HSE06+D3 predicts that Rb2LiAgTeS in P2/m has a volume of 26.5 Å³/atom. DFT (r2SCAN) predicts that Sc₂Ru₃RhAl₄ in No. 156 has a volume of 16.6 Å³/atom. DFT (r2SCAN) predicts that KNaAs₃ in No. 70 has a volume of 27.9 Å³/atom. r2SCAN+rVV10 gives W2SeS3 in P-6m2 a volume of 18.7 Å³/atom. DFT (r2SCAN) gives TiTa2C3 in I4/mmm a volume of 10.8 Å³/atom. DFT (r2SCAN) predicts that Nb₁₄CoAl₆C₇ in No. 176 (nonmagnetic calculation) has a volume of 14.5 Å³/atom. DFT (r2SCAN) gives CaZr3C2N2 in R-3m a volume of 13.2 Å³/atom. DFT (r2SCAN) gives CaAgSF in No. 49 a volume of 17.3 Å³/atom. DFT (r2SCAN) gives NaMgAlB14C6N8 in P3 a volume of 9.4 Å³/atom. DFT (r2SCAN) predicts that Y₂MgB₄O₁₀ in No. 14 has a volume of 9.0 Å³/atom. r2SCAN+rVV10 gives BiScSnO₆ in No. 13 a volume of 12.3 Å³/atom. r2SCAN+rVV10 predicts that Sr₂MgN₂ in No. 11 has a volume of 19.1 Å³/atom. DFT (r2SCAN) predicts that GdLuSiO₅ in No. 14 has a volume of 12.5 Å³/atom. DFT (r2SCAN) predicts that Zr₁₆N₁₆H in No. 187 (nonmagnetic calculation) has a volume of 11.8 Å³/atom. r2SCAN+rVV10 gives chalcopyrite BeSiAs2 in I-42d a volume of 18.8 Å³/atom. optB86b-vdW gives ordered SnSe₀.₅S₀.₅ in No. 8 a volume of 25.8 Å³/atom.